First-principles data

compound	symmetry	case	theory	result
monoclinic Mn11Li4O24	C2/m, no. 12	-	r2SCAN+U	E_f -1.93 eV/atom
Fe2AlGe	Fm-3m	(110) surface	the study of adsorption in BEEF-vdW (on RPBE's structures)	standard deviation of the hydrogen adsorption energy over the BEEF-vdW ensemble 0.11 eV; standard deviation of the nitrogen adsorption energy over the BEEF-vdW ensemble 0.34 eV; BEEF-vdW ensemble uncertainty in the adsorption energy difference between H and N 0.26 eV